PBEsol predicts that monoclinic Sc4ZnPt7 (space group C2) (far configuration) has an electronic density of states near the Fermi level (within about 0.4 eV) of 0.341 states/eV per atom.

SG4 gives tetragonal HfTa4C4 (space group I4/m) a cell volume per atom of 12 Å3/atom.